| crystal | system | functional | remark | initial-state oxygen 1s core-electron binding energy minus its mean value in the film without defects [eV] | initial-state contribution to the O 1s binding energy shift, referenced to the same atom with no defect present [eV] |
|---|---|---|---|---|---|
| a-InGaO (In:Ga = 1:1) | O atom (bonded to 2 In and 1 Ga; 3.55 Å from the defect) at an O vacancy holding two H (charge +2; as one H on metal and a hydroxyl; the missing O was bonded to 2 In and 2 Ga; nearest metals Ga at 2.0 Å, In at 2.3 Å, Ga at 2.3 Å, In at 3.0 Å and In at 3.3 Å) | DFT-r2SCAN | not checked against measurements; a learned potential made the glass; without the cell's charged background, about 0.2 eV higher per unit of positive charge; with the core hole its sign may differ | -0.02 | 0.05 |